[r²SCAN] orthorhombic Gd2YMg3Rh2Pd in Amm2, orthorhombic: average volume of gadolinium atoms by Bader partitioning = 19.4 Å3, average volume of yttrium atoms by Bader partitioning = 16.9 Å3, average volume of magnesium atoms by Bader partitioning = 7.7 Å3, average volume of rhodium atoms by Bader partitioning = 35.5 Å3, average volume of palladium atoms by Bader partitioning = 40.1 Å3
[r2SCAN+rVV10] monoclinic AgPb2IBr4 in C2/m, monoclinic: average volume of silver atoms by Bader partitioning = 20.2 Å3, average volume of lead atoms by Bader partitioning = 24.7 Å3, average volume of iodine atoms by Bader partitioning = 42.0 Å3, average volume of bromine atoms by Bader partitioning = 32.5 Å3
[r²SCAN] Li2CuSn2 in I41/amd: average volume of lithium atoms by Bader partitioning = 3.7 Å3, average volume of copper atoms by Bader partitioning = 20.5 Å3, average volume of tin atoms by Bader partitioning = 33.1 Å3
[r²SCAN] monoclinic LiCd3PS6 in Cc, monoclinic: average volume of lithium atoms by Bader partitioning = 3.8 Å3, average volume of cadmium atoms by Bader partitioning = 19.5 Å3, average volume of phosphorus atoms by Bader partitioning = 10.0 Å3, average volume of sulfur atoms by Bader partitioning = 29.5 Å3
[r²SCAN] orthorhombic Y4Pt3Zn in Imm2, orthorhombic: average volume of yttrium atoms by Bader partitioning = 16.1 Å3, average volume of platinum atoms by Bader partitioning = 30.5 Å3, average volume of zinc atoms by Bader partitioning = 24.9 Å3
[r2SCAN+rVV10] monoclinic CrIrTe4 in C2/m, monoclinic: average volume of chromium atoms by Bader partitioning = 12.1 Å3, average volume of iridium atoms by Bader partitioning = 20.1 Å3, average volume of tellurium atoms by Bader partitioning = 29.7 Å3
[r2SCAN+rVV10] NaTl2AgI4 in P2/m: average volume of sodium atoms by Bader partitioning = 10.0 Å3, average volume of thallium atoms by Bader partitioning = 33.1 Å3, average volume of silver atoms by Bader partitioning = 21.9 Å3, average volume of iodine atoms by Bader partitioning = 46.4 Å3
[r²SCAN] tetragonal Ti5TaIr2 in P-4m2, tetragonal: average volume of titanium atoms by Bader partitioning = 11.1 Å3, average volume of tantalum atoms by Bader partitioning = 17.2 Å3, average volume of iridium atoms by Bader partitioning = 26.9 Å3
[r2SCAN+rVV10] tetragonal Cs2KTaPo4 in I-42m, tetragonal: average volume of cesium atoms by Bader partitioning = 40.8 Å3, average volume of potassium atoms by Bader partitioning = 25.2 Å3, average volume of tantalum atoms by Bader partitioning = 21.0 Å3, average volume of polonium atoms by Bader partitioning = 59.7 Å3
[r²SCAN] cubic LiTl2GaF6 in Fm-3m, cubic: average volume of lithium atoms by Bader partitioning = 3.6 Å3, average volume of thallium atoms by Bader partitioning = 24.1 Å3, average volume of gallium atoms by Bader partitioning = 6.5 Å3, average volume of fluorine atoms by Bader partitioning = 13.3 Å3
[r²SCAN] MnNiSb4 in P2/m: average volume of manganese atoms by Bader partitioning = 13.8 Å3, average volume of nickel atoms by Bader partitioning = 13.9 Å3, average volume of antimony atoms by Bader partitioning = 27.0 Å3
[r²SCAN] hexagonal SrMn3Ge2 in P6_3/mmc, hexagonal: average volume of strontium atoms by Bader partitioning = 20.3 Å3, average volume of manganese atoms by Bader partitioning = 15.0 Å3, average volume of germanium atoms by Bader partitioning = 27.4 Å3
[r²SCAN] rhombohedral Ba4ZrO6 in R-3c, rhombohedral: average volume of barium atoms by Bader partitioning = 24.5 Å3, average volume of zirconium atoms by Bader partitioning = 10.0 Å3, average volume of oxygen atoms by Bader partitioning = 15.7 Å3
[r2SCAN+rVV10] monoclinic TlPuGeS3 in P2_1/m, monoclinic: average volume of thallium atoms by Bader partitioning = 30.6 Å3, average volume of plutonium atoms by Bader partitioning = 20.3 Å3, average volume of germanium atoms by Bader partitioning = 17.9 Å3, average volume of sulfur atoms by Bader partitioning = 29.3 Å3
[r²SCAN] tetragonal SrIrAl5 in P4/mmm, tetragonal: average volume of strontium atoms by Bader partitioning = 16.7 Å3, average volume of iridium atoms by Bader partitioning = 42.6 Å3, average volume of aluminum atoms by Bader partitioning = 15.2 Å3
[r²SCAN] orthorhombic La6AuIn3 in Pnnm, orthorhombic: average volume of lanthanum atoms by Bader partitioning = 27.6 Å3, average volume of gold atoms by Bader partitioning = 34.0 Å3, average volume of indium atoms by Bader partitioning = 42.0 Å3